Calculated properties

WC gives the (010) face of BCoFe (space group Ima2, #46) (d_slab = 7.5 Å) a work function of 3.5 eV.

DFT-PBEsol gives a (10-10)-oriented film of NZr (t ≈ 8 Å, outermost N atoms replaced with C) a work function of 4.6 eV.

PBE+D3(BJ) gives a two-dimensional crystal of SSeW (space group R3m, #160) (2L) a cleavage energy of 0.6 J/m2.

MACE-MPA-0 (machine-learned potential) predicts that Ir3Pd (space group Pm-3m) has a bulk modulus of 328 GPa.

DFT-PBEsol predicts that 6H-CSi (space group P6_3mc, #186) has a calculated widest gap near the Fermi level of 1.909 eV and a calculated gap between filled and empty levels of 1.909 eV. When it is measured, the band gap is 3.03 eV (6H, 0 K, indirect).

PET-OMAD-S (machine-learned potential) predicts that BInN2 (space group P-4m2, #115) has a highest zone-centre vibration of the computed cell of 890.2 cm⁻¹.

PET-MAD-S 1.6 (machine-learned potential) gives ordered Cd0.75Zn0.25S0.5Te0.5 (space group Cmm2, #35) a formation energy of -0.7 eV/atom.

DFT-PBE predicts that the (100) face of ordered Si0.5Ge0.5 (space group Pnma, #62) (H-passivated thin film, t = 19.6 Å) has an electron affinity of 3.9 eV.